Computed values

Formula & Method & Remark & Hole barrier from GeS into In$_{2}$Se$_{3}$-tet [eV] \\
\hline
In2Se3-tet/GeS heterobilayer & r2SCAN+rVV10 with HSE06 band edges & this method failed a lab check: barrier for holes & 0.0174 \\